Calculated properties

Cr2FeTe4 [C2/m], point defect Sb_Te (5-fold site), site fraction 1/16 / PBEsol+DMFT / largest persistent d-electron local moment in the paramagnet: 3.284 Bohr magnetons / largest instantaneous d-shell magnetic moment: 3.532 Bohr magnetons
InRuI6 [C2], freestanding sheet, N = 2 layers / LDA / net magnetization: 0.12 μB/atom
(11-20)-oriented Zn3La2Mg3 surface [R3m], 5.0 Å thick layer / WC / computed electronic band gap: 0.00 eV
GaRh9W2 [P4/mmm], point defect Si_Ga, site fraction 1/4 / BEEF-vdW (remark: doubtful: it includes the strain energy of another functional's geometry) / substitutional energy: -0.14 eV
SnHgAg2S2Te2 [C2], point defect I_S, site fraction 1/8 / HSE / computed largest gap near EF: 0.421 eV / computed E_gap (HOMO-LUMO): 0.000 eV
AgYMg2 [Cmcm] / r²SCAN / electronic density of states near the Fermi level (within about 0.4 eV): 0.589 states/eV per atom
RhRb3Cl5F [Cm] / MN15 / computed electronic band gap: 5.73 eV
Cd4BeSe4S [I-4] / PET-OMAD-S+D3(BJ) (machine-learned potential) / Hill shear modulus: 19.44 GPa / Hill-averaged Young's modulus: 52.76 GPa / stiffness matrix element C11: 81.44 GPa / stiffness matrix element C12: 47.41 GPa / stiffness matrix element C13: 54.32 GPa / stiffness matrix element C33: 79.07 GPa